DFT results

Calculations on a CaY3In4(01-18) slab in R-3m with r²SCAN+rVV10 yield an E_surf of 1.0 J/m2.